First-principles data

substitutional B on the Ta site in amorphous Ta₇₅Si₂₅, averaged over the different sites by DFT (r2SCAN) (remark: not checked against measurements; a learned potential made the glass; some hops differ from the host atom's; sites were chosen for an easy hop of the host's atom) => binding energy to a neighboring Ta vacancy (positive = attractive) 0.00 eV, vacancy-mechanism activation energy referenced to Ta self-diffusion, ΔE_m − E_b with E_b positive for attraction 0.64 eV